DFT results

Compound & Space group & Method & Bulk modulus [GPa] \\
\hline
B20 RhSi & P213 & r2SCAN & 246 \\
intermetallic PdAl5 & I4/mcm, No. 140 & PET-MAD-S 1.6 (machine-learned potential) & 98 \\